Computed values

GaAl4As5 (space group R3m), -1.2% uniaxial strain along [0001] | PBEsol | strain energy 1.329 meV atom⁻¹ | tension-positive uniaxial stress -1.516 GPa
GaAl2As3 (space group P3m1), +0.5% equibiaxial strain in (0001) | r2SCAN | strain energy 0.610 meV atom⁻¹ | average of the two in-plane principal stresses (tension taken as positive) 0.848 GPa